crystal; space group; case; theory; magnetization M [μB per atom]
LaMn₂Si₂; I4/mmm; (101) facet, 11.1 Å thin film; PBE; 0.9
L11 NiCu; R-3m; (11-20) surface, 4.9 Å film; BLYP; 0.2
CoCuAl; F-43m; (110) facet, 7.7 Å thin film; PBEsol; 0.5
Heusler MnNi₂Sb; -; (110) facet, 4.2 Å thin film; PBEsol; 1.2